We ran HSE06 with spin–orbit coupling on p-type conduction in mercury zinc sulfide (Hg$_2$ZnS$_3$) (space group P3m1) and found that its S at carrier concentration 1e+18 cm⁻³ and T = 300 K is 549 uV/K, its S at carrier concentration 1e+19 cm⁻³ and T = 300 K is 352 uV/K, its S at carrier concentration 1e+20 cm⁻³ and T = 300 K is 166 uV/K and its S at carrier concentration 1e+21 cm⁻³ and T = 300 K is 38 uV/K.
We ran r²SCAN and r²SCAN+rVV10 on Zn$_5$Te$_4$S (space group Imm2) (remark: signs depend on the cell's orientation) and found that its purely electronic Pockels coefficient r42 is -3.15 pm/V, its purely electronic Pockels coefficient r23 is -3.11 pm/V, its purely electronic Pockels coefficient r13 is 2.65 pm/V, its purely electronic Pockels coefficient r51 is 2.67 pm/V and its purely electronic Pockels coefficient r33 is -0.23 pm/V.
When copper gallium sulfide (CuGa$_5$S$_8$) (space group P-42m) is calculated with DFT (r2SCAN), the highest polar longitudinal optical phonon frequency is 398 cm-1.
We ran DFT (r2SCAN) on magnesium zinc oxide (Mg$_3$ZnO$_4$) (space group R-3m) (at a temperature of 600 K) and found that its cutoff frequency for 50% of the phonon heat transport in 100 nm grains is 236 cm-1 and its cutoff frequency for 90% of the phonon heat transport in 100 nm grains is 439 cm-1.